Computed values

Crystal	Symmetry	Case	Method	Remark	Result	experimental value
triclinic CuHgInTe3 (copper mercury indium telluride)	P1, no. 1	-	r2SCAN+D4	-	average volume per atom 31.6 Å3/atom	-
tetragonal B2CSe	I-42d, no. 122	-	DFT-LDA	-	bulk modulus B_0 210 GPa	-
trigonal CaSn2Se3 (calcium tin selenide)	P-3m1, no. 164	-	HSE	-	theoretical VBM–CBM gap 0.72 eV	-
trigonal ordered Sr0.5Ca0.5SO4	P-3m1, no. 164	-	MACE-MPA-0 (machine-learned potential)	-	bulk modulus B_0 49 GPa	-
Sn3S2Te4	P3m1	on the lattice of Zr3S2Te4	DFT-LDA	-	density of states N(E) averaged over approximately E_F ± 0.2 eV 0.617 states/eV per atom	-
hexagonal KScPo2	P63/mmc, no. 194	-	r²SCAN	-	heat of formation -1.22 eV per atom	-
hexagonal Mg3Y3ZnSi2 (magnesium yttrium zinc silicide)	P-62m, no. 189	-	GGA-PBEsol	-	theoretical VBM–CBM gap 0.00 eV	-
ZrCoGa5	P4/mmm	-	GGA-PBEsol	-	average volume per atom 15.6 Å3/atom	-
rhombohedral ZnSnS3 (zinc tin sulfide)	R-3, no. 148	-	r2SCANh	-	theoretical lowest direct band-gap energy E_dir 2.407 eV	-
Cd2Pb2SeTe3	P3m1	on the lattice of Cd2Hg2SeTe3	HSE	-	theoretical VBM–CBM gap 1.27 eV	-
trigonal CsKHfF6 (cesium potassium hafnium fluoride)	P312, no. 149	-	GGA-PBEsol	-	static dielectric constant ε_0 6.3	-
tetragonal ordered Mg0.2Zn0.8Se	I-4m2, no. 119	-	DFT-LDA	-	hole effective mass m_h* harmonically averaged over directions 0.269 mₑ	-
rhombohedral Mg2Cd4ZnSe7 (magnesium cadmium zinc selenide)	R3m, no. 160	-	HSE12s	-	theoretical lowest direct band-gap energy E_dir 1.980 eV	-
monoclinic Ba2P2O7	C2/m, no. 12	-	r2SCAN+D3(BJ)	-	softest optical mode frequency at q = 0 (negative if unstable) -67.86 cm-1; average high-frequency dielectric constant 2.662; static refractive index n(0) averaged over directions 1.631	-
trigonal GaAl2PAs2	P3m1, no. 156	biaxially strained by +2.4% in the (0001) plane	GGA-PBEsol	-	theoretical VBM–CBM gap 0.96 eV	-
Zn2Ge2P3Sb	C2	-2.4% uniaxial strain along [010]	GGA-PBEsol	-	average volume per atom 21.4 Å3/atom	-
hexagonal RbBrF2	P63/mmc, no. 194	biaxially strained by +2% in the (0001) plane	GGA-PBEsol	without LO-TO splitting	highest optical phonon frequency at Γ 506 cm-1	-
cubic V6InSb (vanadium indium antimonide)	Pm-3, no. 200	-	GGA-PBEsol	-	Poisson's ratio ν_H in the Hill approximation 0.415; longitudinal sound velocity v_l (polycrystalline) 5.345 km s⁻¹; v_t (polycrystal) 2.032 km s⁻¹; elastic-constant Debye temperature T_D 280.6 K	-
trigonal intermetallic CaLaPtCu	P3m1, no. 156	-	PET-OMat-S (machine-learned potential)	-	single-crystal elastic constant C44 20.27 GPa; Poisson's ratio ν_H in the Hill approximation 0.343; longitudinal sound velocity v_l (polycrystalline) 3.488 km s⁻¹; v_t (polycrystal) 1.707 km s⁻¹; elastic-constant Debye temperature T_D 193.8 K	-
tetragonal RuWO5 (ruthenium tungsten oxide)	I4mm, no. 107	-	GGA-PBEsol	-	lattice parameter along the a axis 5.212 Å; c lattice constant 8.657 Å; crystallographic density D_x 5.153 g/cm³; nearest-neighbor distance averaged over all atoms 1.846 Å	-
tetragonal intermetallic Sc2RuPd	P4/mmm, no. 123	-	SevenNet-0 (machine-learned potential)	-	single-crystal elastic constant C44 16.71 GPa; Poisson's ratio ν_H in the Hill approximation 0.436; longitudinal sound velocity v_l (polycrystalline) 4.812 km s⁻¹; v_t (polycrystal) 1.621 km s⁻¹; elastic-constant Debye temperature T_D 212.1 K	-
monoclinic Ag2CdGeS3Se	Cm, no. 8	-	revTPSS	-	theoretical lowest direct band-gap energy E_dir 0.520 eV	-
tetragonal intermetallic RhAl2In	I-4m2, no. 119	-	GGA-PBEsol	-	heat of formation -0.25 eV per atom	-
orthorhombic Al2Te3 (aluminum telluride)	Imm2, no. 44	-	HISS	-	theoretical lowest direct band-gap energy E_dir 2.003 eV	Al2Te3 (wurtzite, P63mc): optical gap = 2.2 eV (300 K)
Hf3STe4Se	P1	-	rVV10	-	heat of formation -0.99 eV per atom	-
rhombohedral CsAuF6 (cesium gold fluoride)	R-3, no. 148	(10-10) biaxial strain, ε_∥ = -3%, ε_⊥ = 0	GGA-PBEsol	-	strain energy per atom 3.417 meV atom⁻¹; avg. in-plane stress (+ = tension) -1.107 GPa	-
tetragonal CuGaCl4 (copper gallium chloride)	I-4, no. 82	-	HSE	-	heat of formation -1.07 eV per atom	-
trigonal AlB2P3	P3m1, no. 156	under uniaxial strain of -1.5% in the [0001] direction	r²SCAN	-	theoretical lowest direct band-gap energy E_dir 1.828 eV	-
GaPOS3	P1	-	DD-r2SCANH	-	theoretical lowest direct band-gap energy E_dir 5.046 eV	-
monoclinic ordered AgAlS0.5Se1.5	C2, no. 5	under uniaxial strain of +3.6% in the [100] direction	OFR2	-	strain energy per atom 4.011 meV atom⁻¹; longitudinal stress in uniaxial tension (+) or compression (−) 1.647 GPa	-
trigonal TaVN (tantalum vanadium nitride)	P-3m1, no. 164	lattice parameters set to TaNbN values	GGA-PBEsol	-	resistivity ρ at 300 K 27.0 μΩ-cm	-
tetragonal Zr2AuAs4 (zirconium gold arsenide)	P-4m2, no. 115	-	PET-OMat-S (machine-learned potential)	-	single-crystal elastic constant C44 41.25 GPa; Poisson's ratio ν_H in the Hill approximation 0.324; longitudinal sound velocity v_l (polycrystalline) 4.495 km s⁻¹; v_t (polycrystal) 2.292 km s⁻¹; elastic-constant Debye temperature T_D 282.0 K	-